First-principles data

MgNb2O6 (P21/c)
functional: DFT-r2SCAN
electron effective mass along an axis tilted 4 degrees from [10−1]: 7.3 m_0
conduction-band effective mass normal to that direction: 1.6 m_0

K2AgSnCl8 (P-1)
functional: r²SCAN+rVV10
electron effective mass along an axis tilted 3 degrees from [1−10]: 10 m_0

Na2CeNdSe4 (P2/m)
functional: r²SCAN+rVV10
electron effective mass along the b axis: 0.76 m_0
conduction-band effective mass 10° off the bc-plane normal: 0.81 m_0
me* (10° from [001]): 0.89 m_0

Cu2MnSnSe3S (Cm)
functional: DFT-r2SCAN
me* (2° from [001]): 0.12 m_0
electron effective mass along the b axis: 0.14 m_0
conduction-band effective mass 2° off the bc-plane normal: 0.17 m_0

AgPtF6 (P-1)
functional: DFT-r2SCAN
electron effective mass me* (34° off the b-axis): 10 m_0
conduction-band effective mass at 32° from the normal to the (001) plane: 12 m_0
conduction-band effective mass 16° off the bc-plane normal: 23 m_0

CaN2Br2 (C2/m)
functional: r²SCAN+rVV10
a-axis electron effective mass: 0.73 m_0
electron effective mass along the b axis: 1.0 m_0
out-of-plane (⊥ ab) electron effective mass m*: 3.1 m_0

CsDy2CuS4 (Cmcm)
functional: DFT-r2SCAN
a-axis electron effective mass: 0.30 m_0
electron effective mass along the b axis: 1.1 m_0
electron mass parallel to the c-axis: 1.8 m_0

Ga2HfCl6 (P-31m)
functional: r²SCAN+rVV10
mn* parallel to the (001) plane: 4.6 m_0
electron mass parallel to the c-axis: 9.3 m_0